Simulation summary

When Li3EuBi2S6 [C2/m] is calculated with PBEsol, the average Li-site bond length (6 nearest neighbors) is 2.698 Å. We ran r2SCAN on Li3Mg2BiO6 [C2/m] and found that its average Li-site bond length (6 nearest neighbors) is 2.197 Å. When Tl$_4$LiBr$_3$I$_2$ [#12] is calculated with r2SCAN, the average Li-site bond length (6 nearest neighbors) is 3.142 Å. When CrTiLi$_2$S$_4$ [#10] is calculated with r2SCAN, the average Li-site bond length (6 nearest neighbors) is 2.610 Å.